First-principles data

* silicon ditelluride (space group Pa-3, no. 205), -0.8% uniaxial deformation along [111]: PBEsol mean density of states in a window of roughly ±0.4 eV centred on E_F 0.555 states/eV per atom
* C₈H₁₈N₄O₆ (space group P2₁/c, no. 14), at a pressure of 2 GPa: rVV10 (remark: doubtful) reciprocal of the direction-averaged inverse hole effective mass 6.409 m_0
* Co₃NiSi₄Ta₂ (space group P-4m2, no. 115): PBEsol (remark: without LO-TO splitting) highest phonon wavenumber at q = 0 (without LO–TO splitting) 572 cm⁻¹
* BrCsIRb (space group P4/mmm, no. 123), -1% uniaxial deformation along [100]: AM05 average high-frequency dielectric constant 2.692, mean long-wavelength refractive index 1.641
* MoN₄WZn₂ (space group P-6m2, no. 187): AM05 cell volume per atom 9.7 Å³/atom
* Ba₆N₆ORe₂ (space group R-3, no. 148), (0001)-plane biaxial strain: +0.8%: PET-OMat-S (machine-learned potential) strain-induced change in total energy 1.070 meV per atom, average in-plane stress (σ_xx + σ_yy)/2 (tensile > 0) 0.902 GPa
* Mn₂S₄V (space group C2/m, no. 12): PBEsol cell volume per atom 14.3 Å³/atom
* CaO₅SrTe (space group Cm, no. 8): r2SCAN reciprocal of the direction-averaged inverse hole effective mass 3.228 m_0, G_VRH 20.92 GPa, Hill Young's modulus E_H 58.49 GPa, isotropic Poisson ratio (VRH) 0.398, longitudinal wave velocity of the polycrystalline aggregate 5.300 km/s
* As₃GaIn₅N₃ (space group P3m1, no. 156), at a pressure of 10 GPa: PBEsol mean density of states in a window of roughly ±0.4 eV centred on E_F 0.289 states/eV per atom
* Pd₃V₂ (space group I4/mmm, no. 139): PET-MAD-S 1.6 (machine-learned potential) bulk modulus 184 GPa
* Cl₁₂ReTe₂ (space group P-1, no. 2), uniaxial [001] strain of +2.4%, laterally clamped: r2SCAN-L maximum local spin moment 2.220 μB
* AuCaGaLa (space group F-43m, no. 216): PET-OMat-S (machine-learned potential) cell volume per atom 25.9 Å³/atom
* C₅Ti₄ (space group I4/m, no. 87): r2SCAN crystal density 4.135 g/cc, mean nearest-neighbour (NN) spacing 2.111 angstrom, a 6.915 angstrom, c-axis length 4.225 angstrom, average C-site bond length (first coordination sphere) 2.145 angstrom
* Co3Ge2 (space group R-3m): r2SCAN mean density of states in a window of roughly ±0.2 eV centred on E_F 0.656 states/eV per atom, spin polarization ratio near the Fermi energy -56.68 %, maximum local spin moment 0.616 μB
* Cd₂HgS₄Zn (space group Pm, no. 6), Pm site ordering, fraction of unlike pairs = 46%: WC energy measured from that of the Pm ordering with an unlike-pair fraction of 62% -0.382 meV per atom
* As₂BaGe₂ (space group P4₂mc, no. 105): SOGGA11 (remark: doubtful: the gap is so narrow that the bands may be crossed or inverted) calculated lowest direct band-gap energy E_dir 0.237 eV
* CdO₄PbZn (space group P2/m, no. 10), cell parameters taken from CdZnSnO₄: r2SCAN optical transition energy (median) 6.949 eV
* AuNi₂Zn (space group P4/mmm, no. 123), at a pressure of 2.5 GPa: PBEsol cell volume per atom 12.5 Å³/atom
* palladium dihydride (space group Fm-3m, no. 225): PET-OMAD-S (machine-learned potential) cell volume per atom 7.1 Å³/atom
* Sr2CuWO6 (space group C2/m): LDA (remark: doubtful: the run may have ended in a false, metastable or unconverged electronic or spin state) magnetic moment 0.00 μB/atom
* Al₄GaNP₄ (space group Imm2, no. 44), -2% uniaxial deformation along [001]: PBEsol+D3(BJ) m_e* 0.20 m_0
* AsHfNi₅ (space group P4/mmm, no. 123), cell parameters taken from TiNi₅As: HSE06 mean density of states in a window of roughly ±0.2 eV centred on E_F 0.278 states/eV per atom
* CuIn₄Ni₂ (space group R-3m, no. 166): r2SCAN+rVV10 ΔE_f -0.06 eV/atom
* ReSn₄Ta₃W₄ (space group Amm2, no. 38): PET-OMat-S (machine-learned potential) ΔE_f 0.07 eV/atom
* Fe₂Nb (space group Fd-3m, no. 227), cell parameters taken from LuFe₂: WC calculated band-gap energy 0.00 eV
* Co₄PdPt₃ (space group P4mm, no. 99): PBEsol magnetic moment 1.07 μB/atom
* Cd₂MgTe₃ (space group Cc, no. 9), +1% uniaxial deformation along [010]: MN12-SX calculated lowest direct band-gap energy E_dir 2.049 eV
* Mo₅Sn₂V (space group P-4m2, no. 115): r2SCAN cell volume per atom 16.3 Å³/atom
* Ni3Cu5 (space group P4mm): LDA mean density of states in a window of roughly ±0.2 eV centred on E_F 0.916 states/eV per atom
* americium oxybromide, 2D form, biaxially strained in plane by +2.25%: LDA+U+SOC electron affinity χ 4.43 eV
* tin dioxide (space group I-42d, no. 122): DD-RSH-CAM calculated lowest direct band-gap energy E_dir 6.690 eV; vs observed: SnO2 (rutile, P42/mnm): band gap = 3.7 eV (0 K)
* C₄Hf₅N (space group Immm, no. 71): HSE06 mean density of states in a window of roughly ±0.2 eV centred on E_F 0.112 states/eV per atom